First-principles data

Compound  Case  Functional  Remark  Result
O-site F in amorphous Ga-Zn mixed oxide ([Ga]:[Zn] = 1:2)  charge state +1, fluoride ion, bond lengths F–Ga 1.95 Å and F–Zn 2.12 Å  r2SCAN  a learned potential made the glass  highest harmonic wavenumber of the defect with the host atoms frozen 365 cm^-1; Bader effective charge of that F -0.80 e
CO2 adsorbed on bare Ta(110)  coverage 0.81 per nm², reacted: split into CO (on Ta) and O (on Ta), 1 C-O bond opened  vdW-DF2  the same calculation in r2SCAN+rVV10 missed its lab check; other products may be lower  reactive adsorption energy E_ads vs. gas-phase adsorbate (more negative = stronger binding) -4.20 eV
m-ZrO2  Sc–Ti defect pair (Sc_{Zr}–Ti_{Zr}), charge 0, spin 1/2, about C1 symmetry, nucleus: Zr with 7 O at 2.04 to 2.26 Å, 2.18 Å from the atom with the most spin  PBEsol on HSE06 geometries  a lower, rearranged state exists  C_Q(⁹¹Zr) 10.7 MHz; spin-up minus spin-down electron count in the atom's Voronoi cell -0.011 electrons
rock salt AlN with Li on 2.08% of the cation sites and Si on 4.17% of the cation sites  stress-free, one quasi-random Al45Si2LiN48 cell  r2SCAN+rVV10  -  effective coordination number of aluminum 5.9; average first-shell bond length of Al 2.014 Å; effective coordination number of lithium 6.0; average first-shell bond length of Li 2.105 Å; effective coordination number of silicon 6.0; average first-shell bond length of Si 1.931 Å